diamond cubic Si [Fd-3m], Au on Si's site next to Bi on Si's site, charge +1, spin 3/2, about C3v symmetry, nucleus: Si with 4 Si at 2.35 to 2.36 Å, 5.69 Å from the atom with the most spin, mean of 3 alike | PBEsol on HSE06 geometries (remark: the ground state is unsure; not a gapped ground state in this method) | ∫(ρ↑ − ρ↓) dV over the atom's Voronoi cell 0.037 electrons
4H-SiC, Mg–Mg complex (MgSi–MgSi), 4H polytype, charge 0, spin 2, on the hexagonal site of Si and the quasi-cubic site of Si, about C1 symmetry, nucleus: Si with 4 C at 1.84 to 1.88 Å, 3.89 Å from the atom with the most spin | PBEsol on HSE06 geometries (remark: a state with opposed spins is lower; the ground state is unsure) | ∫(ρ↑ − ρ↓) dV over the atom's Voronoi cell 0.015 electrons
corundum (Al2O3), La–Y complex (LaAl–YAl), charge +1, spin 1/2, about C1 symmetry, nucleus: Y with 10 O at 2.02 to 3.06 Å, part of the defect, 2.51 Å from the atom with the most spin | DD-PBE0 on HSE06 geometries | ∫(ρ↑ − ρ↓) dV over the atom's Voronoi cell -0.008 electrons
baddeleyite (ZrO2), Si–Si complex (SiZr–SiZr), charge -1, spin 1/2, about C1 symmetry, nucleus: Si with 4 O at 1.64 to 1.67 Å, part of the defect, 5.87 Å from the atom with the most spin | DD-PBE0 on HSE06 geometries (remark: this charge is never the stable one) | ∫(ρ↑ − ρ↓) dV over the atom's Voronoi cell 0.000 electrons
o-HfO2 [Pca21], Al–vacancy complex (AlHf–VO), charge +2, spin 1/2, on the O site with 4 Hf at a mean 2.18 Å, about C1 symmetry, nucleus: Hf with 7 O at 2.01 to 2.32 Å, 2.32 Å from the atom with the most spin | HSE06 (remark: the electron may be partly the host's own) | ∫(ρ↑ − ρ↓) dV over the atom's Voronoi cell -0.006 electrons | d-orbital spin population in the atom's PAW sphere -0.006 electrons
C-type Y2O3, Al–Si complex (AlY–SiY), charge 0, spin 1/2, on the Y site with 6 O at a mean 2.28 Å and the Y site with 6 O at a mean 2.28 Å, about C1 symmetry, nucleus: Y with 6 O at 2.22 to 2.79 Å, 3.91 Å from the atom with the most spin | DD-PBE0 on HSE06 geometries (remark: this charge is never the stable one) | ∫(ρ↑ − ρ↓) dV over the atom's Voronoi cell 0.215 electrons
zinc-blende GaP, Sn replacing P (SnP), charge 0, spin 1/2, about C1 symmetry, nucleus: P with 4 Ga at 2.34 to 2.37 Å, 3.91 Å from the atom with the most spin | DD-PBE0 on HSE06 geometries | ∫(ρ↑ − ρ↓) dV over the atom's Voronoi cell 0.058 electrons
zinc-blende GaAs [F-43m], Ga–H complex (Ga(As)–H(i)), charge 0, spin 1/2, about Cs symmetry, nucleus: Ga with 1 H at 1.69 Å and 3 Ga at 2.37 to 2.57 Å, part of the defect and with the most spin | DD-PBE0 on HSE06 geometries | ∫(ρ↑ − ρ↓) dV over the atom's Voronoi cell 0.194 electrons